Computed values

Q: What does r2SCAN+rVV10 give for the etch step (*Si)2(*SiBr)SiBr + HF(g) → (*Si)2SiBrF + *SiHBr (HF breaking the Si-Si dimer bond) on Si(100)-2×1 with the dangling bond of every dimer atom saturated by one Br (1.18 nm² slab model)?
A: The Si-F distance at the transition state (a bond that the reaction forms) is 1.81 Å, the Si-H distance at the transition state (a bond that the reaction forms) is 1.84 Å, the F-H distance at the transition state (a bond that the reaction breaks) is 1.13 Å, the Si-Si distance at the transition state (a bond that the reaction breaks) is 2.84 Å and the lower bound on the transition state's imaginary frequency is 1000 cm-1.